DFT results

When La$_{2}$Au$_{2}$Al (space group P4/mbm, no. 127) is calculated with SevenNet-l3i5 (machine-learned potential) (remark: doubtful: it relaxed to a cell whose proportions differ from the given one's by over 8%), the atomic volume is 25.9 Å^3/atom.